Calculated properties

WC gives TiCrRu6 (P4/mmm) a calculated E_gap of 0.0 eV. DFT-PBEsol gives NaSr2SbO (P4/mmm) a calculated E_gap of 0.4 eV.